First-principles data

compound  space group  theory  result
CdAsSe$_{2}$Cl  C2/m  r2SCAN+rVV10 shifted to the HSE06 gap  refractive index (589 nm, 34° from c) 2.77; refractive index at 589 nm for light polarized at 31° to a 3.89; n (E ∥ b, λ = 589 nm) 4.24
CsMnTiOF5  Imma  r2SCAN+U shifted to the HSE06 gap  refractive index along the a axis at 589 nm 1.88; n (E ∥ b, λ = 589 nm) 1.59; refractive index along the c axis at 589 nm 1.60
Na2CmF6  P-3  r2SCAN shifted to the HSE06 gap  index of refraction at 589 nm for light polarized perpendicular to the c-axis 2.03; refractive index along the c axis at 589 nm 2.08
TcI$_{2}$F$_{2}$  Immm  r2SCAN+rVV10 shifted to the HSE06 gap  refractive index along the a axis at 589 nm 3.32; n (E ∥ b, λ = 589 nm) 2.17; refractive index along the c axis at 589 nm 2.78